Simulation summary

crystal & space group & case & functional & work function φ [eV] \\
\hline
(10$\bar{1}$0) Al2 La1 Mg1 Pt2 surface & P$\bar{3}$m1 & 11.4-Å-thick slab & MGGAC & 4.4 \\
(11$\bar{2}$0) Mn1 Ni1 Sn1 surface & P6$_3$/mmc & 6.5-Å-thick slab & r2SCAN+rVV10 & 4.6 \\
La3RhSe2 & I4/mmm & (110) surface, 12.1 Å film & HSE06 & 2.7 \\
TaIrZn2 & I-4m2 & (100) surface, 6.3 Å film & PBEsol & 4.7 \\
SrAu2AgZn2 & P-3m1 & (11-20) surface, 8.9 Å film & PBEsol & 3.9 \\
(10$\bar{1}$0) Ga1 Mg1 Sc1 surface & P6$_3$/mmc & 8.2-Å-thick slab & SCAN+rVV10 & 3.9 \\
Fe2 Ni1 Pd3 & - & (100) surface slab, t$_{film}$ ≈ 12 Å, surface ∥ parent {112}_tet & HSE06 & 4.3 \\
Sr2Pt2In & C2/c & (010) surface, 8.9 Å film & r2SCAN+SOC & 3.1 \\
(010) Ag5 Al1 surface & Cmmm & 12.1-Å-thick slab & SOGGA & 4.2 \\
FeB4 & Pnnm & (001) surface, 9.0 Å film & r2SCAN & 5.3 \\
Ir4 Ni1 Rh4 & - & (110) surface slab, roughly 11 angstroms thick, using the ordered phase's crystallographic axes, outermost iridium atoms replaced by zinc & PBEsol & 4.9 \\
(100) In6 P1 Sb5 surface & C2/m & 12.9-Å-thick slab & r2SCAN & 4.7 \\
(11$\bar{2}$0) Ag1 F2 Ni1 surface & R$\bar{3}$m & 8.7-Å-thick slab & HSE06 & 3.4 \\
(110) Ag1 Cu1 In1 Y1 surface & F$\bar{4}$3m & 7.1-Å-thick slab & PBEsol & 3.8 \\
(11$\bar{2}$0) In3 Ni1 Pd1 surface & P$\bar{3}$m1 & 4.4-Å-thick slab & LDA & 4.4 \\
In1 N1 Zr2 & - & (11$\bar{2}$0) surface slab, roughly 10 angstroms thick, using the ordered phase's crystallographic axes, outermost indium atoms replaced by bismuth & SG4 & 3.2 \\
(11$\bar{2}$0) Cu1 La2 Ni1 O6 surface & R$\bar{3}$ & 8.2-Å-thick slab & LDA & 6.0 \\
(100) Au1 Nb2 surface & P4/nmm & 8.4-Å-thick slab & r2SCAN & 3.7 \\
Rh2Co3Ni & P3m1 & (11-20) surface, 3.9 Å film & HSE06 & 4.3 \\
(10$\bar{1}$0) Al3 Ge2 Mg3 Pt1 surface & P$\bar{6}$2m & 17.5-Å-thick slab & PBEsol & 3.9 \\
(100) Ir1 Mg1 Zn2 surface & I4/mmm & 7.6-Å-thick slab & r2SCAN & 4.1 \\
(001) Mg1 O8 Ti4 surface & F$\bar{4}$3m & 4.2-Å-thick slab & LDA & 3.7 \\
(001) Co1 Y3 surface & Pnma & 12.3-Å-thick slab & r2SCAN & 3.3 \\
TiNbSi4 & C2/m & (001) surface, 14.3 Å film & r2SCAN & 4.4 \\